LaLuO3 [Pnma, #62]; HSE06+BSE (remark: doubtful); binding energy of the lowest direct exciton 0.677 eV; energy of the lowest bright exciton 5.718 eV; refractive index at 589 nm with excitons 2.022
L12 FePd3 [Pm-3m]; r²SCAN+SOC; density of states within about 0.2 eV of the Fermi level 0.601 states/eV per atom; largest spin moment on one atom 3.504 μB; largest orbital moment on one atom, in size 0.061 μB; vs experiment: ordered moment 2.72 μB (Cu3Au type, for Fe, ordered state)
Hg3Zn2STe4 [R3m, #160]; PET-OMAD-S (machine-learned potential); volume 30.1 Å³/atom
Rb4PtAs2 [R-3m, #166], pressure: 1.5 GPa; DFT-LDA; volume 33.8 Å³/atom
CoRu2Ag [P4/mmm, #123]; PET-OMat-S (machine-learned potential); lowest optical phonon at the zone centre (negative if imaginary) 95.64 cm⁻¹
OCl2 [I41/amd, #141], pressure: 2 GPa; HSE06+D3; calculated band gap 2.97 eV
Li4FeP2 [Immm, #71]; DFT-LDA; magnetocrystalline anisotropy per volume (positive for an easy axis) 2.766 MJ/m³; orbital moment of the most magnetic element 0.249 μB; Poisson's ratio (Hill average) 0.303; longitudinal speed of sound in a polycrystal 3.981 km/s; transverse speed of sound in a polycrystal 2.115 km/s; elastic Debye temperature 262.8 K
Rb3CrTe4 [I-43m, #217]; GGA-PBEsol; formation energy -0.51 eV/atom
Sc2TiN3 [I4/mmm, #139]; r²SCAN+D3(BJ); volume 10.5 Å³/atom
In4Ga3AlP8 [P-4m2, #115]; r²SCAN+rVV10; hole mass (harmonic mean over directions) 0.223 m_e
CoPtNi6Si8 [Pm], -2% biaxial strain in the (001) plane; GFN1-xTB (tight binding) (remark: doubtful: it relaxed to a cell whose proportions differ from the given one's by over 8%); energy relative to the unstrained cell 2.771 meV/atom; mean in-plane stress, positive in tension -2.113 GPa
Ba2CoB2O6 [R-3m], +2.4% biaxial strain in the (0001) plane; SevenNet-0 (machine-learned potential); volume 13.4 Å³/atom